{"formula": "filled skutterudite CeRu4P12", "xc": "r2SCAN meta-GGA", "net moment [μB per atom]": 0.00}
{"formula": "Ra2MnAs2", "sg": "Ibam", "xc": "r2SCAN+rVV10", "distance to the next valence band of its spin [eV]": 0.01}
{"formula": "ordered Ba0.5Ca0.5AgIn", "sg": "#164", "xc": "r2SCAN meta-GGA", "field gradient Vzz (Ba) [×10²¹ V/m²]": -5.83, "field gradient's asymmetry (Ba)": 0.00, "quadrupole coupling size (Ba) [MHz]": 33.3, "highest NQR line (Ba) [MHz]": 16.6, "field gradient Vzz (Ca) [×10²¹ V/m²]": 1.36, "field gradient's asymmetry (Ca)": 0.00}
{"formula": "Li5Ni5Sn2O12", "sg": "#5", "xc": "r2SCAN+U", "energy above hull [meV/atom]": 16, "density [g/cm³]": 5.63, "formation energy with spin-orbit coupling [eV/atom]": -1.713}
{"formula": "LaIrSi2", "sg": "#166", "xc": "r2SCAN meta-GGA", "interband ε2 (0.5 eV)": 63, "interband ε2 (0.75 eV)": 45, "interband ε2 (1 eV)": 29, "interband ε2 (1.25 eV)": 19, "interband ε2 (1.5 eV)": 14, "interband ε2 (2 eV)": 12}
{"formula": "K2CoBr2F2", "sg": "#12", "xc": "r2SCAN+U", "energy above hull [meV/atom]": 39, "density [g/cm³]": 3.50}
{"formula": "MnNiAs2", "sg": "#31", "xc": "r2SCAN meta-GGA", "energy of formation [eV per atom]": -0.32}
{"formula": "CaPtZn2", "sg": "Cmcm", "xc": "r2SCAN meta-GGA", "bulk modulus [GPa]": 58}
{"formula": "Ca2ScHfSb4", "sg": "#10", "xc": "r2SCAN+rVV10", "resistivity times mean free path along worst axis [×10⁻¹⁶ Ω m²]": 67.9}
{"formula": "Cu3AgIn", "sg": "#12", "xc": "r2SCAN meta-GGA", "mean Bader charge (Cu) [e]": -0.09, "mean Bader charge (Ag) [e]": -0.05, "mean Bader charge (In) [e]": 0.32}
{"formula": "Y3HfP4", "sg": "#65", "xc": "r2SCAN meta-GGA", "calculated band gap with spin-orbit coupling [eV]": 0.00}
{"formula": "ordered Zr2.5Ti2.5Ge3", "sg": "#38", "xc": "r2SCAN meta-GGA", "mean Bader charge (Zr) [e]": 1.14, "mean Bader charge (Ti) [e]": 1.08, "mean Bader charge (Ge) [e]": -1.85}
{"formula": "CH9Cl2N5", "sg": "#14", "xc": "HSE06 hybrid DFT", "calculated least direct gap [eV]": 6.28, "calculated band gap with spin-orbit coupling [eV]": 6.28}
{"formula": "Ca5In2P6", "sg": "Pbam", "xc": "r2SCAN meta-GGA", "mean Bader charge (Ca) [e]": 1.44, "mean Bader charge (In) [e]": 0.71, "mean Bader charge (P) [e]": -1.44}
{"formula": "La2GdMg3Rh2Pt", "sg": "#38", "xc": "r2SCAN meta-GGA", "electrons per atom (filled shells, Gd 4f)": 7.0, "band centre from the Fermi level (filled shells, Gd 4f) [eV]": -5.44, "electrons per atom (filled shells, Rh 4d)": 8.5, "band centre from the Fermi level (filled shells, Rh 4d) [eV]": -2.29, "electrons per atom (filled shells, Pt 5d)": 9.3, "band centre from the Fermi level (filled shells, Pt 5d) [eV]": -3.49}
{"formula": "BaLaCoO4", "sg": "#8", "xc": "r2SCAN+U", "elastic constant (C46) [GPa]": -2.3}
{"formula": "LuOsB2", "sg": "Pnma", "xc": "r2SCAN meta-GGA", "interband ε2 (0.5 eV)": 52, "interband ε2 (0.75 eV)": 29, "interband ε2 (1 eV)": 17, "interband ε2 (1.25 eV)": 14, "interband ε2 (1.5 eV)": 21, "interband ε2 (2 eV)": 22}
{"formula": "Sr2Mg5Zn4", "sg": "#12", "xc": "r2SCAN meta-GGA", "plasma frequency [eV]": 4.27, "rms Fermi velocity [×10⁵ m/s]": 5.68, "resistivity times mean free path [×10⁻¹⁶ Ω m²]": 16.5, "lowest plasma frequency [eV]": 3.92, "highest plasma frequency [eV]": 4.87, "resistivity times mean free path along best axis [×10⁻¹⁶ Ω m²]": 12.9}
{"formula": "In2AlCrSe6", "sg": "#15", "xc": "r2SCAN meta-GGA", "volume [Å³ per atom]": 24.4}
{"formula": "Cs2Al2O(PO4)2", "sg": "#2", "xc": "r2SCAN meta-GGA", "bulk modulus [GPa]": 32}
{"formula": "ScTa2Ga4", "sg": "#139", "xc": "r2SCAN meta-GGA", "remark": "metallic, and in good metals electrons carry most of the heat", "electronic thermal conductivity by Wiedemann Franz at 300 K [W/(m K)]": 24, "bulk over shear modulus": 1.72, "longitudinal sound speed [km/s]": 5.08, "transverse sound speed [km/s]": 2.90, "mean sound speed [km/s]": 3.23, "Debye temperature [K]": 373, "minimum lattice thermal conductivity [W/(m K)]": 0.91}
{"formula": "BaCaGe", "sg": "P4/nmm", "xc": "r2SCAN + SOC", "valence spin splitting [meV]": 0.00, "valence spin splitting coefficient α [eV Å]": 0.00, "conduction spin splitting [meV]": 0.00, "conduction spin splitting coefficient α [eV Å]": 0.00}
{"formula": "ZrNiSiP", "sg": "#129", "xc": "r2SCAN meta-GGA", "quadrupole coupling size (Ni) [MHz]": 11.5, "highest NQR line (Ni) [MHz]": 5.76, "field gradient Vzz (Si) [×10²¹ V/m²]": -4.94, "field gradient's asymmetry (Si)": 0.00, "field gradient Vzz (P) [×10²¹ V/m²]": 1.61, "field gradient's asymmetry (P)": 0.00}
{"formula": "Be2Si2AsP3", "sg": "C2", "xc": "r2SCAN meta-GGA", "electrons per atom (filled shells, Si 3p)": 2.4, "electrons per atom (filled shells, As 4s)": 1.4, "band centre from the valence band top (filled shells, As 4s) [eV]": -11.00, "electrons per atom (filled shells, As 4p)": 3.6, "band centre from the valence band top (filled shells, As 4p) [eV]": -3.00, "electrons per atom (filled shells, P 3p)": 3.7}